compound & system & theory & remark & result \\
\hline
substrate-free ZrO$_2$ film with a thickness of 6 cation layers, cut parallel to the (100) plane of the polar Pca21 crystal & c as the polar axis, uptake of 1 NH$_3$ per surface in a 26 Å² cell & r²SCAN+rVV10 & not checked against measurements; sensitive to the arrangement of H; the k-mesh can miss a band edge & energy from the valence band maximum to the vacuum level (average of both surfaces) 6.00 eV; electron affinity averaged over both surfaces 2.21 eV; calculated bandgap energy (counting any surface states) 3.80 eV \\
a free-standing (100) film of 6 cation layers cut from polar orthorhombic (Pca21) Hf0.5Zr0.5O2 & polar axis c, Hf and Zr in alternate planes, with 2 HF taken up on each face per 26 Å² cell & one-shot HSE06 on r²SCAN+rVV10 orbitals and geometries & not checked against measurements; sensitive to the arrangement of H; the k-mesh can miss a band edge & surface ionization energy at the positive end of the polarization 8.36 eV; ionization energy of the negative polar surface 8.54 eV; electron affinity (EA) on the face with positive polarisation charge 2.63 eV; E$_{vac}$ − E$_{CBM}$ at the negative polar face 2.81 eV; calculated bandgap energy (counting any surface states) 5.73 eV \\
m-HfO$_2$ (001) slab in vacuum (P21/c, 6 cation layers) & NH groups replacing surface oxygen one for one, 1 per 26 Å² on each face & r²SCAN+rVV10 & the same calculation in HSE06 missed its lab check; sensitive to the arrangement of H; the k-mesh can miss a band edge & IP (bulk VBM, average of both sides) 6.76 eV \\
a free-standing (001) film of 7 cation layers cut from α-PbO2-type (Pbcn) TiO2 & indexed on a 4.5 × 5.5 × 4.9 Å cell, bare & one-shot HSE06 on r²SCAN+rVV10 orbitals and geometries & not checked against measurements; the k-mesh can miss a band edge & energy from the valence band maximum to the vacuum level (average of both surfaces) 7.95 eV \\
(10$\bar{1}$0)-cut slab of B4 (wurtzite, P63mc) ZnO with 6 cationic layers and vacuum on both sides & biaxial strain ε = +2%, bare surfaces & r²SCAN+rVV10 & not checked against measurements; the k-mesh can miss a band edge & energy from the valence band maximum to the vacuum level (average of both surfaces) 5.94 eV; electron affinity averaged over both surfaces 4.76 eV; calculated bandgap energy (counting any surface states) 1.17 eV \\